Calculated properties

La3AuZn2 (110) (P4/mmm) (10.5 Å thick layer) was studied in DFT-HSE06 (remark: doubtful: it includes the strain energy of another functional's geometry), where its surface energy γ equals 0.82 J m-2.
InBiTe2 (11-20) (R3m) (13.1 Å thick layer) was studied in DFT-HSE06, where its surface energy γ equals 0.23 J m-2.
La2NiGa6 (110) (Fm-3m) (6.2 Å thick layer) was studied in DFT (LDA) (remark: doubtful: it includes the strain energy of another functional's geometry), where its surface energy γ equals 1.27 J m-2.
Within vdW-DF3-opt2, Y3PdIn2Al3 (10-10) (P-62m) (12.3 Å thick layer) (remark: doubtful: it includes the strain energy of another functional's geometry) is found to have a surface energy γ of 1.33 J m-2.
ordered YTe0.5Se0.5 (110) (P4mm) (14.5 Å thick layer) was studied in vdW-DF3-opt1 (remark: doubtful: it includes the strain energy of another functional's geometry), where its surface energy γ equals 0.57 J m-2.
Within HSEsol, AgAlSe2 (101) (P4_2/m) (4.3 Å thick layer) (remark: doubtful: it includes the strain energy of another functional's geometry) is found to have a surface energy γ of 0.37 J m-2.
BaAg3Sn (100) (I4mm) (9.9 Å thick layer) was studied in r2SCAN+rVV10+SOC (remark: doubtful: it includes the strain energy of another functional's geometry), where its surface energy γ equals 0.91 J m-2.
Within DFT-r2SCAN, RuNi2Cu (11-20) (P-6m2) (5.1 Å thick layer) (remark: doubtful: it includes the strain energy of another functional's geometry) is found to have a surface energy γ of 2.46 J m-2.